1. C12H12Cl4N2Pd (P-1): r2SCAN+rVV10 ΔE(VB1–VB2) 0.04 eV
2. C16H28O2S2Si4 (P-1): r2SCAN+rVV10 ΔE(VB1–VB2) 0.19 eV
3. NaAlH4 (sodium aluminum hydride) (Cmcm): r2SCAN ΔE(VB1–VB2) 0.00 eV
4. AlKSiS4 (I-4): r2SCAN+rVV10 ΔE(VB1–VB2) 0.00 eV
5. GaAl4P5 (gallium aluminum phosphide) (Imm2): r2SCAN ΔE(VB1–VB2) 0.00 eV
6. NbVCo2Sn2 (Pm): r2SCAN ΔE(VB1–VB2) 0.00 eV
7. C7H8N2 (I-4): r2SCAN+rVV10 ΔE(VB1–VB2) 0.00 eV
8. C2H6TeSBr4 (P-1): r2SCAN+rVV10 ΔE(VB1–VB2) 0.01 eV
9. Bi4Cu4S9 (bismuth copper sulfide) (Pnma): r2SCAN ΔE(VB1–VB2) 0.00 eV
10. kappa-Al2O3: r2SCAN ΔE(VB1–VB2) 0.00 eV
11. Rb2MoO4 (rubidium molybdenum oxide) (C2/m): r2SCAN ΔE(VB1–VB2) 0.06 eV
12. C14H14N2O2S2 (P-1): r2SCAN+rVV10 ΔE(VB1–VB2) 0.00 eV
13. gamma-chlorpropamide (C10H13ClN2O3S): r2SCAN+rVV10 ΔE(VB1–VB2) 0.00 eV
14. AcCu2GaS4 (actinium copper gallium sulfide) (I222): r2SCAN ΔE(VB1–VB2) 1.75 eV
15. Tc3Se4I (P21/c): r2SCAN+rVV10 ΔE(VB1–VB2) 0.00 eV
16. Y2Te3 (yttrium telluride) (P-1): r2SCAN+rVV10 ΔE(VB1–VB2) 0.00 eV